DFT results

1. Ti2RuNiBi2 in I-42d, +0.8% biaxial strain in the (001) plane: DFT (r2SCAN) mean atomic volume 19.5 Å3/atom
2. Ti5N4 in I4/m: DFT (r2SCAN) mean atomic volume 10.5 Å3/atom
3. In4Al3N2P5 in R3m: PET-OMat-S (machine-learned potential) ΔEf -0.24 eV atom⁻¹
4. CsTlTaCl6 in P3m1, +1.5% biaxial strain in the (0001) plane: DFT (LDA) calculated band-gap energy 0.00 eV
5. LaNiAs2 in P4/nmm, +2% biaxial strain in the (001) plane: PBEsol+DMFT largest lasting magnetic moment of any d shell in the paramagnetic regime 0.081 μ_B, largest instantaneous d-electron local moment 0.999 μ_B, QP mass enhancement 1.184
6. ordered Mg0.25Zn0.75Pt in I4/mmm, +1.2% biaxial strain in the (100) plane: DFT (r2SCAN) c-axis length 14.17 Å, calculated density 14.22 g/cm³, mean distance to the closest neighbouring atom 2.662 Å, d_min(Zn–first shell) 2.647 Å, longest Zn–neighbour distance in the first coordination sphere 2.873 Å, strain perpendicular to the (100) plane -1.363 %
7. Cu4GeTe5 in R-3m: optB88-vdW (remark: doubtful) density of states N(E) averaged over approximately EF ± 0.2 eV 0.565 states/eV per atom
8. Fe2WCSn in P4/mmm: PET-OMat-S (machine-learned potential) ΔEf 0.16 eV atom⁻¹
9. Ru2CoNiAl4 in P4mm: hybrid DFT (HSE06) density of states N(E) averaged over approximately EF ± 0.2 eV 0.267 states/eV per atom
10. C4H8N10O8 in P-1: r²SCAN+D3(BJ) (remark: doubtful) mh* (harmonic average over directions) 6.772 mₑ
11. CeScNi2Bi2 in P-4m2, on the lattice of LaCeNi2Bi2: DFT (PBEsol) mean distance to the closest neighbouring atom 2.831 Å, average Sc-site bond length (4 nearest neighbors) 2.809 Å
12. NiAgCu5 in R3m, +2% biaxial strain in the (0001) plane, other dimensions held: DFT (r2SCAN) mean distance to the closest neighbouring atom 2.536 Å, d_min(Ni–first shell) 2.484 Å, longest Ni–neighbour distance in the first coordination sphere 2.727 Å
13. K2TeCl4Br2 in I4/mmm: optB88-vdW calculated lowest direct band-gap energy E_dir 2.347 eV
14. Rh3PtCu in R3m, at 2.5 GPa: PBEsol+DMFT largest lasting magnetic moment of any d shell in the paramagnetic regime 0.173 μ_B, largest instantaneous d-electron local moment 1.303 μ_B, QP mass enhancement 1.186
15. Mg2ZnAs2 in Ibam, +3% uniaxial strain along [001]: DFT (r2SCAN) mean atomic volume 19.9 Å3/atom
16. BAl3P4 in Amm2: DFT (r2SCAN) (remark: doubtful) me* 0.52 mₑ
17. Zr2CrRh in Cmmm: DFT (r2SCAN) calculated band-gap energy 0.00 eV
18. FePtPd2 in P3m1, spins up-up-down-down: MS-B86bl net spin moment 0.00 Bohr magnetons per atom
19. Ru3ZnSi2 in P4/mmm: MS-PBEl (remark: doubtful: it includes the strain energy of another functional's geometry) ΔEf -0.48 eV atom⁻¹
20. ordered In0.5Ga0.5As0.5Sb0.5 in P3m1: SevenNet-l3i5 (machine-learned potential) mean atomic volume 29.7 Å3/atom
21. MgCdY6Zn4 in P4/mmm: DFT (PBEsol) second-order elastic constant C33 75.74 GPa, second-order elastic constant C44 46.84 GPa, Poisson's ratio (Voigt–Reuss–Hill average) 0.274, polycrystalline P-wave velocity 4.276 km/s, polycrystalline transverse sound velocity 2.387 km/s, elastic Debye temperature θD 277.6 K
22. Sn6H18F2N2Pd in C2/m, at 3 GPa: MN15 calculated band-gap energy 4.71 eV
23. CdHg3Mg4S2Se6 in Cm, -1% uniaxial strain along [010]: DFT (PBEsol) mean atomic volume 26.5 Å3/atom
24. Na2H16SO12 in P-1, +0.75% biaxial strain in the (001) plane: DD-RSH-CAM calculated lowest direct band-gap energy E_dir 10.68 eV
25. Hg4Zn2S3Te3 in P3m1: SOGGA mean atomic volume 27.3 Å3/atom
26. YLuSi2O7 in C2: DFT (r2SCAN) calculated band-gap energy 5.36 eV
27. CuAgAs2O4 in P1: GW (G0W0 from PBEsol) calculated band-gap energy 3.20 eV
28. CoSb2-type iridium pernitride, +0.5% uniaxial strain along [010]: DFT (r2SCAN) me* 1.50 mₑ
29. Pt2Cu2Mn in R-3m: PET-OMat-S (machine-learned potential) (remark: not the ground state) softest optical mode frequency at q = 0 (negative if unstable) 47.73 cm⁻¹
30. ordered In0.8Al0.2P0.2As0.8 in Cm, +1% biaxial strain in the (001) plane: DFT (PBEsol) strain energy per atom 1.599 meV/atom, direction-averaged in-plane stress σip (positive for tension) 0.966 GPa
31. silicon diselenide (SiSe2) in P21/c: M11 calculated band-gap energy 7.46 eV; vs experiment: SiSe2 (phase not stated): band gap 2.4 eV
32. NaFeSb2O6 in R3: PET-OMat-S (machine-learned potential) (remark: not the ground state) mean atomic volume 14.0 Å3/atom